Simulation summary

crystal	symmetry	theory	average electron effective mass [m_e]
Br2 Cs2 F4 Ru1	Fmmm	r2SCAN+rVV10	14.00